First-principles data

## NaAgS (Cmme)
PBEsol results
lowest optical phonon at the zone centre (negative if imaginary): 34.27 cm⁻¹

## Bi₂Si₂O₇ (C2/m, No. 12), at 6 GPa
r2SCAN results
lowest optical phonon at the zone centre (negative if imaginary): 62.79 cm⁻¹
mean electronic relative permittivity: 4.042
long-wavelength refractive index (mean over directions): 2.010